Computed values

* MgMn(CO3)2 (R32): r²SCAN+U density 3.38 g/cc, decomposition energy (negative if stable) 1 meV atom⁻¹
* Sb3(C2O4)2Cl5 (P1, No. 1): r²SCAN+D4 density 3.13 g/cc, decomposition energy (negative if stable) 98 meV atom⁻¹
* AuInCl4 (gold indium chloride) (P21/c, No. 14): r2SCAN density 4.48 g/cc, decomposition energy (negative if stable) 78 meV atom⁻¹, E_coh 2.80 eV per atom
* La4Rh3Te4 (Imm2): PBE density 7.74 g/cc, decomposition energy (negative if stable) 19 meV atom⁻¹, E_coh 5.18 eV per atom, total density of states (TDOS) at E_F 0.87 per eV per atom
* Li5Mn4O10 (lithium manganese oxide) (P1, No. 1): r²SCAN+U density 4.13 g/cc, decomposition energy (negative if stable) 41 meV atom⁻¹
* CoNiGe (cobalt nickel germanide) (P63/mmc, No. 194): r2SCAN density 9.07 g/cc, E_coh 4.55 eV per atom
* LiTl2FeCl6 (lithium thallium iron chloride) (Fm-3m, No. 225): r²SCAN+U+rVV10 density 4.87 g/cc
* yttrium orthovanadate (I41/amd, No. 141): r2SCAN density 4.24 g/cc, decomposition energy (negative if stable) -200 meV atom⁻¹, E_coh 6.65 eV per atom [experimental value: density = 4.22 g/cm³ (298 K)]
* KNaSeF6 (R3): r2SCAN density 2.89 g/cc, E_coh 3.41 eV per atom
* CsMnPdCl5 (cesium manganese palladium chloride) (Imma, No. 74): PBE density 2.41 g/cc, decomposition energy (negative if stable) 71 meV atom⁻¹, E_coh 3.03 eV per atom
* (PH3S)(PH3Se) (R3m): r²SCAN+D4 density 2.16 g/cc, decomposition energy (negative if stable) -19 meV atom⁻¹
* silver(III) oxide (Fdd2, No. 43): PBE density 6.61 g/cc, decomposition energy (negative if stable) 106 meV atom⁻¹, E_coh 2.86 eV per atom [experimental value: density = 7.084 g/cm³]
* Ni3BP (Pnma, No. 62): r2SCAN density 7.22 g/cc, decomposition energy (negative if stable) 215 meV atom⁻¹, E_coh 4.94 eV per atom, total density of states (TDOS) at E_F 0.47 per eV per atom
* IrPSe (P213, No. 198): r²SCAN+rVV10 density 10.21 g/cc, decomposition energy (negative if stable) 17 meV atom⁻¹, E_coh 5.36 eV per atom [experimental value: density = 10.3 g/cm³ (pyrite type, 298 K, ordered, X-ray density)]
* La4Cu2O4Se3 (I4/mmm, No. 139): r²SCAN+rVV10 density 6.67 g/cc, decomposition energy (negative if stable) 0 meV atom⁻¹, E_coh 6.14 eV per atom
* RbBO2 (R-3c): r2SCAN density 3.30 g/cc, decomposition energy (negative if stable) -51 meV atom⁻¹, E_coh 5.60 eV per atom